Computed values

crystal	system	theory	remark	enthalpy at 298 K relative to the separated reactants [kJ/mol]
gas-phase adduct of TaI5 with CH3CH2OH preceding protonolysis to Ta(CH3CH2O)I4 and HI	singlet	PW6B95-D3(BJ)//ωB97X-D3(BJ)	not checked against measurements	-79.8
product complex of the vapor-phase ligand redistribution NiCl2 + In(CH3)3 → Ni(CH3)Cl + In(CH3)2Cl	triplet	PBE0-D3(BJ)//ωB97X-D3(BJ)	not checked against measurements	-153.3
intermediate of the gas-phase reaction Hf(MeCp)2(CH3)2 + HOSiH2OSiH2OH → Hf(OSiH2OSiH2OH)(MeCp)2(CH3) + CH4	singlet, whose only reacting bonds are the old H-O and the new H-C; path: direct proton transfer from the second OH; second reactant: a molecular model of a pair of neighbouring silanols; surface modeled: silica	r2SCAN-D4//ωB97X-D3(BJ)	not checked against measurements	-211.0
precursor complex in the gas-phase ligand metathesis of CuI with TiCl4 giving CuCl and TiCl3I	singlet	PW6B95-D3(BJ)//ωB97X-D3(BJ)	not checked against measurements	-83.4
reactant complex of the gas-phase oxidative addition NbHCp2 + SiH2Cl2 → NbH2(SiHCl2)Cp2	triplet	PW6B95-D3(BJ)//ωB97X-D3(BJ)	not checked against measurements	-22.9
reactant complex of the gas-phase abstraction Rh(EtCp)(cod) + H → Rh(cyclo[C(CH2CH2)CHCHCHCH])(cod) + H2	doublet; cod: 1,5-cyclooctadiene	ωB97M-V//ωB97X-D3(BJ)	not checked against measurements	-89.9
reactant complex of the gas-phase ligand exchange Cu(iPr-amd) + Al(N(CH3)2)3 → Cu(N(CH3)2) + Al(N(CH3)2)2(iPr-amd)	singlet; iPr-amd: N,N'-diisopropylacetamidinate	r2SCAN-D4//ωB97X-D3(BJ)	not checked against measurements	-188.8
reactant complex of the gas-phase abstraction Rh(EtCp)(CO)2 + OH → Rh(cyclo[C(CHCH3)CHCHCHCH])(CO)2 + H2O	doublet	PW6B95-D3(BJ)//ωB97X-D3(BJ)	not checked against measurements	-73.9
encounter complex of CuCl and HBr en route to the oxidative-addition product CuHBrCl in the gas phase	singlet	PW6B95-D3(BJ)//ωB97X-D3(BJ)	not checked against measurements	-81.8
product complex of the vapor-phase ligand redistribution InHF2 + SiH4 → InH2F + SiH3F	singlet	PBE0-D3(BJ)//ωB97X-D3(BJ)	not checked against measurements	-105.5
precursor complex in the gas-phase ligand metathesis of RhF6 with Zn(C2H5)2 giving Rh(C2H5)F5 and Zn(C2H5)F	quartet	r2SCAN-D4//ωB97X-D3(BJ)	not checked against measurements	-289.9
product complex of the vapor-phase ligand redistribution WH2F4 + SiH4 → WH3F3 + SiH3F	singlet	PBE0-D3(BJ)//ωB97X-D3(BJ)	not checked against measurements	-68.8
product complex of the gas-phase protolysis Pt(CH3)3Cp + N2H4 → Pt(NH2NH)(CH3)3 + CpH	singlet	ωB97M-V//ωB97X-D3(BJ)	not checked against measurements	65.8
pre-reaction complex of the gas-phase protonolysis WO2Cl2 + (CH3)3CNH2 → WO2((CH3)3CNH)Cl + HCl	singlet	r2SCAN-D4//ωB97X-D3(BJ)	not checked against measurements	-93.4
reactant complex of the gas-phase protolysis Sc(MeCp)3 + HCOOH → Sc(HCOO)(MeCp)2 + MeCpH	singlet; MeCpH: 1-methylcyclopentadiene	PW6B95-D3(BJ)//ωB97X-D3(BJ)	not checked against measurements	-46.8
gas-phase adduct of Hf(NH2)F3 with NH3 preceding protonolysis to Hf(NH2)2F2 and HF	singlet	r2SCAN-D4//ωB97X-D3(BJ)	not checked against measurements	-88.6
gas-phase adduct of WCl5 with H2O2 preceding protonolysis to W(OOH)Cl4 and HCl	doublet	PW6B95-D3(BJ)//ωB97X-D3(BJ)	not checked against measurements; strong spin-orbit coupling is left out	-58.3
the reactant complex of the gas-phase protolysis RhF6 + CH3CH(CH3)OH → Rh(CH3CH(CH3)O)F5 + HF	quartet	r2SCAN-D4//ωB97X-D3(BJ)	not checked against measurements	-80.4
product complex of the gas-phase silylation Co(Me-amd)2 + SiH4 → Co(Me-amd)(SiH3) + HMe-amd	quartet; HMe-amd: N,N'-dimethylacetamidine, Me-amd: N,N'-dimethylacetamidinate	ωB97M-V//ωB97X-D3(BJ)	not checked against measurements	2.2
the product complex of the gas-phase silylation Co(Me-amd)2 + Si2H6 → Co(Me-amd)(SiH3) + SiH3N(C(CH3)(NCH3))(CH3)	quartet; Me-amd: N,N'-dimethylacetamidinate	ωB97M-V//ωB97X-D3(BJ)	not checked against measurements	-36.5
pre-reaction complex of the gas-phase insertion Ta(CH3)3Cl2 + GeH2 → Ta(GeH2CH3)(CH3)2Cl2	singlet	ωB97M-V//ωB97X-D3(BJ)	not checked against measurements	-92.2
pre-reactive complex in the gas-phase reaction of WBr5 with CH3CH(CH3)OH forming W(CH3CH(CH3)O)Br4 and HBr	doublet	PW6B95-D3(BJ)//ωB97X-D3(BJ)	not checked against measurements; strong spin-orbit coupling is left out	-81.4
reactant complex of the gas-phase ligand exchange AlH(CH3)2 + Al(N(CH3)2)3 → Al(N(CH3)2)(CH3)2 + AlH(N(CH3)2)2	singlet	PBE0-D3(BJ)//ωB97X-D3(BJ)	not checked against measurements	-150.7
encounter complex of IrCl(CO)2 and HI en route to the oxidative-addition product IrHClI(CO)2 in the gas phase	singlet	PBE0-D3(BJ)//ωB97X-D3(BJ)	not checked against measurements	-72.3